Simulation summary

With r2SCAN meta-GGA, we obtain for Ba3SrSeTe3 (space group Amm2) a hole effective mass (harmonic mean over directions) of 0.439 mₑ, a Voigt–Reuss–Hill shear modulus of 19.86 GPa, an E_Hill of 49.68 GPa, a formation energy referenced to the Cmmm phases of Ba4SeTe3 and Sr4SeTe3 of 13.59 meV/atom, a VRH Poisson's ratio of 0.251 and a speed of sound (longitudinal, polycrystalline) of 3.489 km s⁻¹.

Calculations on Hf4 Se10 Zr1 (space group C2/m, No. 12) with MS2 yield a hole effective mass (harmonic mean over directions) of 0.536 mₑ.

Calculations on orthorhombic HfMo2O8 with TM yield a hole effective mass (harmonic mean over directions) of 2.826 mₑ.

Calculations on Hg1 Mg2 S1 Se1 Te1 (space group Cm, No. 8) with AK13 yield a hole effective mass (harmonic mean over directions) of 0.406 mₑ.

Calculations on Nb1 Rb2 Se8 Ta1 Tl4 (space group P-42m, No. 111) with HLE16 yield a hole effective mass (harmonic mean over directions) of 0.764 mₑ and a median optical transition energy of 4.907 eV.

With r2SCAN meta-GGA, we obtain for Al6 As1 N5 (space group P31m, No. 157) (remark: doubtful) a hole effective mass (harmonic mean over directions) of 1.709 mₑ.

With rVV10, we obtain for an atomically thin sheet of Br1 I3 Mg2 (space group Pm, No. 6) (1 layer) a hole effective mass (harmonic mean over directions) of 0.489 mₑ.

Calculations on Cu4SnSiS6 (space group Cm) with HSE12 (remark: doubtful) yield a hole effective mass (harmonic mean over directions) of 0.952 mₑ.

With SCAN, we obtain for K1 O3 Rb1 Sn2 (space group R-3m, No. 166) a hole effective mass (harmonic mean over directions) of 0.235 mₑ.

With DFT (PBEsol), we obtain for Pb2 Se3 Sr1 (space group Immm, No. 71) a hole effective mass (harmonic mean over directions) of 0.223 mₑ.

With r2SCAN meta-GGA, we obtain for Cs1 Li2 Mo2 O8 Rb1 (space group P3, No. 143) (remark: doubtful) a hole effective mass (harmonic mean over directions) of 5.883 mₑ.

With WC, we obtain for In4 P4 S1 Zn1 (space group R3m, No. 160) a hole effective mass (harmonic mean over directions) of 0.160 mₑ.

With DFT (PBEsol), we obtain for Ca1 N4 Si2 Zn1 (space group I-4, No. 82) (remark: doubtful) a hole effective mass (harmonic mean over directions) of 3.065 mₑ.

Calculations on Ba2 Hf1 O8 Pb4 (space group I4/mmm, No. 139) with r2SCAN meta-GGA yield a hole effective mass (harmonic mean over directions) of 0.372 mₑ.

With OFR2, we obtain for Ga1 In1 Se2 (space group Pmma, No. 51) a hole effective mass (harmonic mean over directions) of 0.282 mₑ.

Calculations on Ba1 Bi2 S1 Sr3 (space group I4mm, No. 107) with r2SCAN meta-GGA yield a hole effective mass (harmonic mean over directions) of 0.330 mₑ.

Calculations on Pb2SrCaTe4 (space group P2/m) with r2SCAN meta-GGA yield a hole effective mass (harmonic mean over directions) of 0.322 mₑ, a Voigt–Reuss–Hill shear modulus of 23.49 GPa, an E_Hill of 58.82 GPa, a VRH Poisson's ratio of 0.252, a speed of sound (longitudinal, polycrystalline) of 3.384 km s⁻¹ and a polycrystalline transverse sound velocity of 1.949 km s⁻¹.

Calculations on Br6 Ca1 Li1 Mg1 Na1 (space group R3, No. 146) with HSE06 hybrid DFT yield a hole effective mass (harmonic mean over directions) of 0.991 mₑ and a formation energy referenced to the R3 phases of Li2CaMgBr6 and Na2CaMgBr6 of 6.816 meV/atom.

With r2SCAN meta-GGA, we obtain for CdAl4Sb3AsSe (space group Pm) a hole effective mass (harmonic mean over directions) of 0.257 mₑ and a median optical transition energy of 4.249 eV.

With r2SCAN meta-GGA, we obtain for Ba1 Nb2 O8 Pb2 (space group R3m, No. 160) a hole effective mass (harmonic mean over directions) of 1.191 mₑ.

Calculations on an atomically thin sheet of S1 Se1 W1 (space group Pnma, No. 62) (1 layer) with rev-vdW-DF2 yield a hole effective mass (harmonic mean over directions) of 0.415 mₑ.

Calculations on an atomically thin sheet of Se4 Sn1 Zr1 (space group P21/m, No. 11) (2 layers) with rVV10 yield a hole effective mass (harmonic mean over directions) of 0.342 mₑ.

Calculations on K5Na3O4 (space group Imm2) with DFT (PBEsol) (remark: doubtful) yield a hole effective mass (harmonic mean over directions) of 3.432 mₑ.

With rVV10, we obtain for an atomically thin sheet of Pt1 Se6 Sn1 Ti1 (space group P312, No. 149) (4 layers) (remark: doubtful: the gap is so narrow that the bands may be inverted) a hole effective mass (harmonic mean over directions) of 0.511 mₑ.